Simulation summary

Compound	Space group	System	Functional	Remark	Result
SnGe5Si2	Pm, #6	neutral Si_Sn, vs. pure elements, 32 atoms/cell	LDA	doubtful: it includes the strain energy of another functional's geometry	E_form -0.26 eV
V6MnCo	P4/mmm, #123	-	r2SCAN+rVV10	-	density of states N(E) averaged over approximately E_F ± 0.4 eV 0.816 states/eV per atom
Co3Pt5	P4/mmm, #123	(1 1 0) slab, 9.5 Å thick	PBEsol	-	surface energy per unit area 2.51 J m⁻²
alpha-LiMgN	F-43m, #216	(1 1 0) slab, 7.0 Å thick	r²SCAN	-	electron affinity (EA) 2.44 eV